[PBE0-D3(BJ) on r²SCAN+rVV10 geometries] TiO2 glass, reaction Ti-O + H2 → Ti-H + H-O of one molecule with one Ti-O bond, representative scissile bond of 1.92 Å, attacked Ti center 6-fold coordinated by O, departing O 3-fold by Ti, angled 97° and 155° from that bond (remark: barely checked against measurements; a learned potential made the glass; other bonds change too; probably about 0.2 eV too low, to judge by coupled cluster on molecules; the search is unsure in glasses with a metal; reducing the cations instead may be far more favourable; the attacked bond doesn't fully break): E_TS (vs. free gas + empty glass) = 1.82 eV, E_TS − E(lowest state of the molecule beside the bond) = 1.16 eV
[ωB97M-V//ωB97X-D3(BJ)] the gas-phase dissociative electron attachment e⁻ + NH2 → NH + H⁻ (remark: not checked against measurements): 0 K thermochemical limit for the reaction = 3.19 eV